Simulation summary

amorphous InGaZnO4 generated with a cooling rate of 3 K/ps, Ga atom (bonded to 4 O; 3.83 Å from the defect) at interstitial H (charge -1; as H on metal; nearest metals Ga at 1.7 Å, Zn at 1.8 Å, Ga at 2.5 Å, In at 2.9 Å and In at 3.2 Å)
functional: LAK on r²SCAN geometries
remark: such values missed their lab check; a learned potential made the glass; usually not the lowest form at this charge
nuclear quadrupole coupling constant C_Q of ⁷¹Ga: 10.8 MHz